[HSE06] an N vacancy near the interface of Si3N4 on the polar faces of Al0.25Ga0.75N, 4.0 Å into the amorphous Si3N4 from interface 2, the N face, (000-1), of Al0.25Ga0.75N against Si3N4, at a site bonded to 3 Si (remark: one site in one model; a metastable level; the defect moves or rebonds away from this site; this method missed its lab check): Et − Ev (0/-1), Al0.25Ga0.75N = 2.87 eV, EC − Et (0/-1, Al0.25Ga0.75N) = 0.85 eV, 0/-1 CTL referenced to the VBM of amorphous Si3N4 = 2.22 eV, E_CBM(a-Si3N4) − ε(0/-1) = 2.23 eV
[DLPNO-CCSD(T)/CBS//B3LYP-D4 plus ωB97M-V/SMD solvation] the aqueous cleavage of the Si-N bond of Si(OH)3-NH2 (a cluster model of silicon nitride) by F⁻, 2 further explicit waters, etchant at 1 mol/L, associative path (remark: this method missed its lab check; the change with temperature is unreliable; ωB97M-V's Si-N barriers are far below those from measured etch rates): decadic logarithm of the Eyring–Polanyi rate per bond in s⁻¹ at 80 °C with etchant at 1 mol dm⁻³ = 5.8
[optB88-vdW//rev-vdW-DF2] reaction Hf(N(CH3)2)2(NH2)* → Hf(N(CH3)2)2* + NH2* on Hf/N-terminated HfN(100) (remark: this method puts whole depositions too far uphill; the program warned about an electronic state): energy change of the surface reaction, each species adsorbed on its own = 0.26 eV
[LDA on r2SCAN geometries] ZnSe (F-43m), intrinsic stacking fault on (111), under 2% compressive biaxial strain in the plane: potential energy offset for electrons across the fault, cation-face side minus anion-face side = -0.012 eV
[r2SCAN] Cl on the Si site at the (114)[1-10] symmetric tilt grain boundary in C11b MoSi2, substitutional at a Si site 1.6 Å from the GB plane, one solute per 0.81 nm² (remark: not checked against measurements): segregation energy from substitutional solution in the MoSi2 bulk (negative when the solute is bound) = -1.56 eV
[scalar-relativistic r2SCAN] an isolated pair of neutral Cl and Ga atoms, lowest electronic state found, spin-unrestricted: net number of unpaired spins at a separation of 0.2 Å = 2, net number of unpaired spins at a separation of 0.25 Å = 0.00, net number of unpaired spins at a separation of 0.3 Å = 0.00, net number of unpaired spins at a separation of 0.35 Å = 0.00, net number of unpaired spins at a separation of 0.4 Å = 2, net number of unpaired spins at a separation of 0.45 Å = 2
[r2SCAN+rVV10] amorphous SiO2 surface with an OH density of 4.1 nm⁻², reaction [C7H17NO2Si]H* + Ru(EtCp)2 → [C7H17NO2Si]Ru(EtCp)* + EtCpH (Ru(EtCp)2 = bis(ethylcyclopentadienyl)ruthenium) at a full inhibitor layer of (3-aminopropyl)triethoxysilane (bound by APTES + H* → SiC7H18NO2* + C2H6O; 1.4 per nm²), surface cell area 1.45 nm² (remark: not checked against measurements; one patch of a glass that a learned potential made; the separated products may be too high; the slab has a lower form): reaction energy from the separated reactants to the separated products = 2.54 eV
[HSE06 ΔSCF on r2SCAN+rVV10 geometries] bare amorphous InGaZnO4, surface Ga atom (bonded to 4 O, and to N of the adsorbate; 1.7 Å below the adsorbate-free surface's top heavy atom) beside intact adsorbed ZrCp(NMe2)3, coverage 0.86 per nm² (remark: its lab check passed, but had no case like this; one small patch, and a learned potential made the glass; its calibration, in a metal, may not carry over; at best metastable, as a reacted form is lower): Ga 2p3/2 core-level binding energy (CLBE, from the surface's pre-adsorption vacuum level, aligned to one measured peak) = 1122.94 eV
[rev-vdW-DF2] otherwise H-covered Ge(001)-2×1, with its top layer of Si, band of the Si-H stretch of SiH bonded to Cl and two Ge (one mode per cell) at the reacting site before the step Cl* + H* → HCl(g) (with both atoms from the first of two neighbouring top atoms that aren't dimerised (SiH-Cl and SiH-H); each site atom also has an outer H), 2.6 nm² cell: ω_harm = 2067 cm-1
[r2SCAN] alpha-tungsten, V_W-Sn_W complex, most stable configuration on the diffusion path (remark: the same calculation in PBEsol missed its lab check): defect relaxation volume = -2.2 Å^3
[PBE0-D3(BJ)//ωB97X-D3(BJ)] NCO⁺ + Si(NCO)2 + 2e⁻ fragmentation channel of gas-phase Si(NCO)3 under electron impact (remark: not checked against measurements): thermochemical threshold at 0 K = 15.13 eV
[r2SCAN+rVV10] bare anatase TiO2(001) surface, etch step F2(g) → F (on 1 O and 2 Ti) + F (on 1 Ti) (F2 breaking its F-F bond), 1.28 nm² supercell: zero-point vibrational energy correction to the reaction energy, separated reactants to product = 0.05 eV
[r2SCAN] wurtzite Al0.75Sc0.25N with Ga on 8.33% of the cation sites, (0001) film at +2% biaxial strain, one quasi-random Al32Sc12Ga4N48 cell, single domain (remark: not checked against measurements): elastic modulus C11 = 304 GPa, elastic modulus C12 = 126 GPa, elastic modulus C13 = 121 GPa, elastic modulus C33 = 210 GPa, elastic modulus C44 = 114 GPa
[PBEsol + Boltzmann transport] C15 Al2Ca (remark: the same calculation in r2SCAN missed its lab check): resistivity due to electron-phonon scattering at 295 K = 10.2 micro-ohm cm, resistivity due to electron-phonon scattering at 373 K = 13.4 micro-ohm cm, resistivity due to electron-phonon scattering at 673 K = 25.5 micro-ohm cm
[harmonic transition-state theory on r2SCAN+rVV10//rev-vdW-DF2] dissociation of adsorbed O2 into 2 adsorbed O atoms on Al/Rh-terminated RhAl(110) (remark: the same calculation in rev-vdW-DF2 missed its lab check on barriers; it probably has a faster way to split): log10 of the rate constant of the forward reaction in s⁻¹ at 200 °C = 12.5, log10 of the rate constant of the forward reaction in s⁻¹ at 300 °C = 12.6, log10 of the rate constant of the forward reaction in s⁻¹ at 400 °C = 12.7, log10 of the site-normalized backward rate constant in s⁻¹ at unit coverages, 300 °C = -29.3, reactive sticking coefficient at 300 °C (log10) = 0.0
[r2SCAN-D4//ωB97X-D3(BJ)] gas-phase electron-impact dissociative ionization OsCl3 + e⁻ → Cl⁺ + OsCl2 + 2e⁻ (remark: not checked against measurements): thermochemical threshold at 0 K = 16.70 eV
[PBE0-D3(BJ)/SMD//B3LYP-D4] aqueous cleavage of the Si-Si bond of SiH3-SiH3 (a cluster model of silicon) by F⁻, plus 3 explicit H2O, etchant conc. 1 M, proceeding associatively (remark: this method missed its lab check; no saddle was found, so a constrained structure stands in for it): free energy of the Si–O bond-forming transition state TS3 relative to the isolated reactants at 25 °C = 96.1 kJ/mol
[RPBE on rescaled r2SCAN geometries] ruthenium monosilicide (RuSi) (#221), one F atom captured by the Si monovacancy, F coordinated by 8 Ru and 6 Si (remark: not checked against measurements): interstitial F–vacancy binding energy without zero-point correction (positive = attractive) = 2.77 eV, zero-point-corrected vacancy binding energy E_bind of interstitial F (ZPE from r2SCAN, positive when binding is favorable) = 2.81 eV
[detailed balance with unit sticking on rev-vdW-DF2] Al(CH3CH(CH2)CH3)2Br surface species on the Al-terminated (110) facet of γ-phase TiAl (remark: this method missed its lab check on binding energies; some starts fell apart, so it may be short-lived): log10 of the desorption rate constant in s⁻¹ at 200 °C = 3.2, log10 of the desorption rate constant in s⁻¹ at 300 °C = 5.9, log10 of the desorption rate constant in s⁻¹ at 400 °C = 7.8
[r2SCAN+rVV10//rev-vdW-DF2] dissociation of adsorbed SiF3I into adsorbed SiF3 and an adsorbed I atom on Si-terminated PtSi(011) (axes b < a < c) (remark: not checked against measurements): energy change of the surface reaction, each species adsorbed on its own = -1.73 eV
[RPBE//r2SCAN+rVV10] otherwise hydrogen-terminated Si(001) 2x1 surface with non-rebonded SB-type steps, reaction SnCl4(g) → SnCl3* + Cl* (dissociative adsorption) at two neighbouring atoms of a step's edge (bare Si and bare Si), 4.73 nm² supercell (remark: not checked against measurements): energy of the product at the best site found, relative to the separated reactants = -1.80 eV
[r2SCAN+rVV10//rev-vdW-DF2] reaction Ti(N(CH3)2)4* → Ti(CH3NCH2)(N(CH3)2)3* + H* on Si-terminated C54-TiSi2(111) precovered with 8.8 Si per nm², supercell area of 1.82 nm² (remark: the same calculation in rev-vdW-DF2 missed its lab check on clean surfaces' barriers; the barrier may be far too high, as the path may not begin at the reactant's lowest pose; the search may have missed a lower arrangement of the layer; the clean surface was searched harder than the layer; it binds differently on the clean surface): difference in gas-referenced transition-state energy between the covered and clean surfaces (covered − clean) = 0.19 eV
[r2SCAN+rVV10//rev-vdW-DF2] CH3CNHCH2* → CH3CNHCH* + H* on Ru(10-15) (remark: the same calculation in rev-vdW-DF2 missed its lab check): activation barrier relative to the adsorbed reactant = 0.44 eV
[HSE06 on r2SCAN geometries] amorphous oxide of In and Zn in the atomic ratio 1:1, In atom (bonded to 5 O at 2.06 to 2.31 Å), pristine structure from quench run 4 (remark: such values missed their lab check, which had only other elements; a learned potential made the glass): ¹¹⁵In C_Q = 211 MHz
[HSE06 + one-dimensional multiphonon theory] monoclinic HfO2 (P21/c), Sc on Hf's site next to interstitial H, net spin 1 μB at charge -1 and 0 μB at charge -2 (remark: one charge is never the lowest (negative U); the pair isn't bound at some charges; one vibration describes it poorly; the host also self-traps holes; other routes probably dominate; such values missed their lab check badly, and real capture can be far faster): σp(T = 300 K) for direct multiphonon capture of a hole at a defect of charge -2 = 9.1e-19 cm², σp(T = 150 K) for direct multiphonon capture of a hole at a defect of charge -2 = 7.9e-19 cm², σp(T = 450 K) for direct multiphonon capture of a hole at a defect of charge -2 = 2e-18 cm², hole capture coefficient Cp at 300 K by direct multiphonon capture, initial charge state -2 = 6e-12 cm³/s, activation energy of the hole capture cross section near 300 K for charge state -2 = 0.03 eV
[r2SCAN+rVV10//rev-vdW-DF2] reaction Ni(iPr-amd)2(g) + 2 SiH3CH3(g) → NiSi2(s) + 2 CH3CH(CH3)NC(CH3)NC(CH3)CH3(g) + 3 H2(g) + 2 CH4(g), iPr-amd: N,N'-diisopropylacetamidinate (remark: this method missed its lab check, putting depositions too far uphill): ΔEel for the reaction = -0.90 eV, Gibbs free energy change at 200 °C for gaseous reactants and products each at 1 bar = -3.77 eV, Gibbs free energy change at 300 °C for gaseous reactants and products each at 1 bar = -4.30 eV, Gibbs free energy change at 400 °C for gaseous reactants and products each at 1 bar = -4.83 eV
[scalar-relativistic r2SCAN] neutral Xe atom interacting with a neutral Ba atom in vacuum, lowest-energy electronic solution found: energy of the HOMO with the atoms 1.4 Å apart = -2.51 eV, energy of the HOMO with the atoms 1.5 Å apart = -2.78 eV, energy of the HOMO with the atoms 1.6 Å apart = -2.95 eV, energy of the HOMO with the atoms 1.8 Å apart = -3.12 eV, energy of the HOMO with the atoms 2 Å apart = -2.89 eV, energy of the HOMO with the atoms 2.2 Å apart = -2.79 eV
[ωB97X-D3(BJ)] gaseous CH3I, name: iodomethane: C–H interatomic distance (central atom to ligand) = 1.086 angstrom, C-I internuclear distance = 2.121 angstrom, angle H-C-H = 111 degrees, H–C–I interatomic angle = 108 degrees
[rev-vdW-DF2 on r2SCAN+rVV10 geometries] La2Si2O7 (amorphous), reaction Si-O + H2O → Si-OH + H-O of one molecule with one Si-O bond, for cleavage of one typical Si–O bond of length 1.59 Å, Si center bound to 4 O, departing O bound to 1 Si and 2 La, angles at O of 95° and 119° to the bond (remark: barely checked against measurements; a learned potential made the glass; other bonds change too; probably about 0.2 eV too low, to judge by coupled cluster on molecules; the search is unsure in glasses with a metal; the attacked bond doesn't fully break): ETS (vs. free gas + empty glass) = 1.08 eV, E_act with respect to the molecule's most favorable state next to the bond = 0.86 eV
[rev-vdW-DF2] SiCl adsorbed on Si-terminated TiSi(210) (axes b < c < a) (remark: this method missed its lab check): ΔE_form with SiH4, HCl and H2 gases as the energy reference = -1.21 eV
[PBE0-D3(BJ)//ωB97X-D3(BJ)] gas-phase dissociative ionization e⁻ + SnEt2Cl2 → SnEtCl2 + C2H5⁺ + 2 e⁻ (remark: not checked against measurements): thermochemical threshold at 0 K = 10.73 eV
[r2SCAN] an extra Al atom in amorphous Ti42C17N41, relaxed from the largest voids, mean over sites (remark: a learned potential made the glass): Bader partial charge of aluminum at rest, not at the saddle point = 2.48 e, V_Bader(Al) at the energy minimum = 4.0 Å^3, m_Al at the local minimum = 0.0 μB, separation of the aluminum atom from its closest neighbor in the relaxed state = 1.88 angstrom